Calculated properties

MS2 gives Ge3Pb4C3 [R3m] (remark: doubtful: it includes the strain energy of another functional's geometry) a formation energy of 0.73 eV per atom.

r²SCAN gives Dy2SbO2 [I4/mmm] (remark: doubtful: it includes the strain energy of another functional's geometry) a formation energy of -2.89 eV per atom.

PBEsol gives PdPtSi2 [R3m] a formation energy of -0.38 eV per atom.

r²SCAN predicts that Nb3TiS4Se4 [P3m1] (remark: doubtful: it includes the strain energy of another functional's geometry) has a formation energy of -1.16 eV per atom.

LDA predicts that CH7P7O4 [Pc] (remark: doubtful: it includes the strain energy of another functional's geometry) has a formation energy of -0.46 eV per atom.

r2SCAN+D3(BJ) predicts that Mo2NbHfS8 [P-6m2] has a formation energy of -1.20 eV per atom.

r²SCAN gives In6Mg2N [Fm-3m] a formation energy of 0.18 eV per atom.

PBEsol predicts that Ir3Te2 [R32] has a formation energy of 0.22 eV per atom.

HSE06 gives LiCa5Hg5Sn [Imm2] a formation energy of -0.53 eV per atom.

HSE06 gives CsTl2NbTe4 [I-42m] a formation energy of -0.60 eV per atom.

LDA predicts that PbAl2ZrO6 [R32] (remark: doubtful: it includes the strain energy of another functional's geometry) has a formation energy of -2.92 eV per atom.

rVV10 gives TaTi2Se2Te4 [P3m1] a formation energy of -0.55 eV per atom.

optB88-vdW gives Al5Ni2Co2Rh [P4/mmm] a formation energy of -0.72 eV per atom.

r²SCAN gives SnLa4AsTe2 [P2/m] a formation energy of -1.67 eV per atom.

PET-OMat-S (machine-learned potential) predicts that CrNiGe [P63/mmc] (remark: not the ground state) has a formation energy of -0.12 eV per atom.

MACE-MPA-0 (machine-learned potential) gives Ru7Ag [Fm-3m] a formation energy of 0.39 eV per atom.

rVV10 gives C5OsSe5 [C2/c] a formation energy of 0.94 eV per atom.

OFR2 gives NiPd2HfGe2 [P-4m2] (remark: doubtful: it includes the strain energy of another functional's geometry) a formation energy of -0.33 eV per atom.

rev-vdW-DF2 gives WMnS2Se2 [P-3m1] a formation energy of -0.51 eV per atom.

r2SCAN+rVV10 predicts that AlSe2 [P1] (remark: doubtful: it includes the strain energy of another functional's geometry) has a formation energy of -0.73 eV per atom.

PBEsol gives KTiSe2 [C2/c] a formation energy of -1.14 eV per atom.

rSCAN gives PtRuSc2 [Fm-3m] (remark: doubtful: it includes the strain energy of another functional's geometry) a formation energy of -1.03 eV per atom.

SCAN predicts that PbMoV2 [Ama2] (remark: doubtful: it includes the strain energy of another functional's geometry) has a formation energy of 0.17 eV per atom.

PET-OMat-S (machine-learned potential) predicts that MoTiZr4N6 [Amm2] has a formation energy of -1.47 eV per atom.